Computed values

Crystal & Case & Functional & Remark & Surface-normal component of the infrared intensity per cell [km/mol] \\
\hline
otherwise H-passivated (110) surface of Si & band of the symmetric C-H stretch of CH3 bonded to Si (one mode per cell) at the reacting site before the step SiH2CH3* → SiH* + CH4(g) (at two bonded surface atoms (Si-SiH2CH3 and Si-H)), lateral cell size 1.3 nm² & r2SCAN+rVV10 & not checked against measurements; this method's intensities are noisy on Si and Ge, and weak ones by twofold or more & 4.2 \\
α-cristobalite SiO2(101) surface with 4.9 single silanol groups per nm² & band of the antisymmetric Hf-Cl stretch of Cl bonded to Hf (the lower in wavenumber of 2 such; one mode per cell) at the reacting site after the step Hf-O-H* + HfCl4 → Hf-O-HfCl3* + HCl (earlier: HfCl4 binds at O-H and loses Cl as HCl, then H2O replaces the grafted group's Cl with OH, releasing HCl (three times)), lateral cell size 1.6 nm² & r2SCAN+rVV10 & not checked against measurements; the product may have lower forms; less sure, as it couples to atoms that were held & 0.4 \\